Calculated properties

r2SCAN (CP2K, on a learned potential's structure, repeats: 2x2x1) gives the Si⁰–Si²⁺–O migration pathway for oxygen in model B of the interface between (001) silicon and SiO2 (entry 35: Si–Si = 2.42 Å, Si–O–Si = 145°) with +2.0% applied strain an energy change in the hop of 5.85 eV.
PET-MAD (a learned potential) gives As hopping along Si²⁺-O-Si⁴⁺ at a Si(001)/SiO2 interface, model B (across 21: Si-O-Si 150°) at -1.2% strain an energy change in the hop of 0.430 eV.